DFT results

According to LDA, VNbSe₄ (space group P-6m2, hexagonal) has a density of states N(E) averaged over approximately E_F ± 0.2 eV of 0.762 states/eV per atom, a spin polarization near E_F of -15.35 % and a highest spin magnetic moment among all atomic sites of 0.727 μB.
According to LDA, ScRuFe2O6 (space group R3) (remark: doubtful) has a density of states N(E) averaged over approximately E_F ± 0.2 eV of 0.457 states/eV per atom, a spin polarization near E_F of -60.87 % and a highest spin magnetic moment among all atomic sites of 3.431 μB.
At the revTPSS level, Cr₃GaB₄ (space group Pmmm, orthorhombic) (+3.6% (001) biaxial strain) shows a density of states N(E) averaged over approximately E_F ± 0.2 eV of 0.573 states/eV per atom, an E(ε) − E(0) of 35.58 meV/atom and an avg. in-plane stress (+ = tension) of 17.66 GPa.
According to PBE+D3(BJ)-ATM+SOC, bcc niobium metal has a density of states N(E) averaged over approximately E_F ± 0.2 eV of 1.494 states/eV per atom and an avg. Fermi velocity v_F of 5.661 10⁵ m/s.
At the RPBE level, Ge₃Si₂C (space group P3m1, trigonal) (under biaxial strain of +2% in the (11-20) plane, other dimensions fixed) shows a density of states N(E) averaged over approximately E_F ± 0.2 eV of 0.073 states/eV per atom.
At the LDA level, a sheet of TiSSe shows a density of states N(E) averaged over approximately E_F ± 0.2 eV of 0.266 states/eV per atom.
According to PBE+D3(BJ), NbHfS₃Te (space group P3m1, trigonal) (under 0.5 GPa) has a density of states N(E) averaged over approximately E_F ± 0.2 eV of 0.549 states/eV per atom.
At the PBEsol level, Bi₂PbSnO₆ (space group P4/mmm, tetragonal) (remark: doubtful) shows a density of states N(E) averaged over approximately E_F ± 0.2 eV of 0.305 states/eV per atom.
According to optB88-vdW, PbSb (space group P4/mmm, tetragonal) (remark: doubtful) has a density of states N(E) averaged over approximately E_F ± 0.2 eV of 0.697 states/eV per atom and an avg. Fermi velocity v_F of 10.31 10⁵ m/s.
At the PBE level, rock-salt aluminium antimonide (space group Fm-3m, cubic) shows a density of states N(E) averaged over approximately E_F ± 0.2 eV of 0.585 states/eV per atom, an avg. Fermi velocity v_F of 8.764 10⁵ m/s and a total energy per atom referenced to the zinc-blende (B3) structure of 215.8 meV/atom.
At the PBE level, In₂PCl (space group R-3m, rhombohedral) shows a density of states N(E) averaged over approximately E_F ± 0.2 eV of 0.376 states/eV per atom.
According to PBEsol, TiGe (space group P-3m1, trigonal) has a density of states N(E) averaged over approximately E_F ± 0.2 eV of 0.917 states/eV per atom.
According to LDA, Ca2Pd3Ge (space group R-3m) has a density of states N(E) averaged over approximately E_F ± 0.2 eV of 0.327 states/eV per atom.
At the LDA level, CuZn₂GaSe₄ (space group R3m, rhombohedral) (+2% (0001) biaxial strain) shows a density of states N(E) averaged over approximately E_F ± 0.2 eV of 0.245 states/eV per atom, an E(ε) − E(0) of 7.054 meV/atom and an avg. in-plane stress (+ = tension) of 2.522 GPa.
According to PBEsol, CdSnPSb (space group R3m, rhombohedral) (under 4 GPa) has a density of states N(E) averaged over approximately E_F ± 0.2 eV of 0.374 states/eV per atom.
According to PBEsol, Cu₄AlSi (space group P-6m2, hexagonal) (in the unit cell of Ni₄AlSi) has a density of states N(E) averaged over approximately E_F ± 0.2 eV of 0.252 states/eV per atom.
According to LDA, Ni₃Cu₃Al₂ (space group R-3m, rhombohedral) has a density of states N(E) averaged over approximately E_F ± 0.2 eV of 0.502 states/eV per atom.
According to PBEsol, Zr₄Ge₃Sn (space group P3m1, trigonal) has a density of states N(E) averaged over approximately E_F ± 0.2 eV of 0.645 states/eV per atom.
At the r2SCAN level, Sn3Si5 (space group R3m) (on the lattice of Ge3Si5) shows a density of states N(E) averaged over approximately E_F ± 0.2 eV of 0.066 states/eV per atom.
At the PBEsol level, Li₂ZrMoO₄ (space group P-6m2, hexagonal) (+3% (0001) biaxial strain) shows a density of states N(E) averaged over approximately E_F ± 0.2 eV of 0.660 states/eV per atom and an E(ε) − E(0) of 16.34 meV/atom.
According to PBE, a 2D form of SbNbSe₄ (+0.75% in-plane biaxial strain) has a density of states N(E) averaged over approximately E_F ± 0.2 eV of 0.215 states/eV per atom, an E(ε) − E(0) of 1.000 meV/atom and an average in-plane stress σ_2D (+ tensile, − compressive) of 0.493 N/m.
According to PBEsol, Ga₂NP (space group R3m, rhombohedral) (in the unit cell of Al₂NP) has a density of states N(E) averaged over approximately E_F ± 0.2 eV of 0.081 states/eV per atom.
According to PBE+U, AuSbO2 (space group R-3m) has a density of states N(E) averaged over approximately E_F ± 0.2 eV of 0.573 states/eV per atom and an avg. Fermi velocity v_F of 3.511 10⁵ m/s.
According to rev-vdW-DF2, 1T-titanium(IV) selenide has a density of states N(E) averaged over approximately E_F ± 0.2 eV of 0.310 states/eV per atom and an avg. Fermi velocity v_F of 3.856 10⁵ m/s.
At the PBE+D3 level, CuPt-ordered In2AsSb (space group R3m) (remark: doubtful) shows a density of states N(E) averaged over approximately E_F ± 0.2 eV of 0.040 states/eV per atom.
At the WC level, PtCu (space group Pm-3m, cubic) (under 12 GPa) shows a density of states N(E) averaged over approximately E_F ± 0.2 eV of 1.053 states/eV per atom and an avg. Fermi velocity v_F of 3.179 10⁵ m/s.
At the PBEsol level, TaTiW2 (space group F-43m) shows a density of states N(E) averaged over approximately E_F ± 0.2 eV of 1.088 states/eV per atom, an avg. Fermi velocity v_F of 5.441 10⁵ m/s, a VRH shear modulus G of 81.34 GPa, an isotropic Young's modulus in the Voigt–Reuss–Hill (VRH) scheme of 218.9 GPa, an elastic modulus C11 of 347.0 GPa and an elastic modulus C12 of 180.7 GPa.
At the LDA level, BiInSTe₂ (space group R3m, rhombohedral) shows a density of states N(E) averaged over approximately E_F ± 0.2 eV of 0.239 states/eV per atom.
According to LAK, A15 trichromium silicide (-3.6% (111) biaxial strain) has a density of states N(E) averaged over approximately E_F ± 0.2 eV of 0.625 states/eV per atom, an E(ε) − E(0) of 53.09 meV/atom and an avg. in-plane stress (+ = tension) of -21.27 GPa.
According to WC, La₂RuVO₆ (space group P4/mmm, tetragonal) (under 7.5 GPa) (remark: doubtful) has a density of states N(E) averaged over approximately E_F ± 0.2 eV of 0.503 states/eV per atom and a highest spin magnetic moment among all atomic sites of 1.161 μB.
According to WC, ZrTiN₂ (space group P4/mmm, tetragonal) has a density of states N(E) averaged over approximately E_F ± 0.2 eV of 0.428 states/eV per atom.
At the revTPSS level, LaPd2Ge2 (space group I4/mmm) (-3% uniaxial strain along [001]) shows a density of states N(E) averaged over approximately E_F ± 0.2 eV of 0.504 states/eV per atom.